Simulation summary

* RbGdSe2 (rubidium gadolinium selenide) in #194: r2SCAN+rVV10 energy above hull 0.0 meV/atom, cohesive energy 4.64 eV/atom, density 5.41 g/cm³
* CrW3(PO4)6 in P1: r2SCAN+U energy above hull 4 meV/atom, density 4.21 g/cm³